| crystal | space group | theory | remark | mixing energy relative to In$_{2}$PO$_{5}$ and Al$_{2}$PO$_{5}$ in the P$\bar{1}$ structure [meV per atom] |
|---|---|---|---|---|
| AlInPO5 | P1 | PBE | doubtful: it includes the strain energy of another functional's geometry | -31.43 |